Calculated properties

CuAl [#12], V<sub>Cu</sub> defect, site of multiplicity 4 and symmetry m, lowest such form found, cell with β = 125° / r²SCAN / relaxation volume in a 100-site supercell -4.1 Å^3